Calculated properties

[RPBE] zirconium dioxide (ZrO2) (space group #137) (remark: doubtful: it includes the strain energy of another functional's geometry): heat of formation = -3.18 eV per atom [measured: ZrO2 (baddeleyite, P21/c): formation enthalpy = -1097.5 kJ/mol, or -3.7916 eV/atom (298 K)]
[PET-MAD-S 1.6+D3(BJ) (machine-learned potential)] MgTe2Zn (space group #115): heat of formation = -0.80 eV per atom
[DFT-PBEsol] Cu2O4Sn (space group #227): heat of formation = -0.86 eV per atom
[LAK] AlNb6Sb (space group #200): heat of formation = -0.29 eV per atom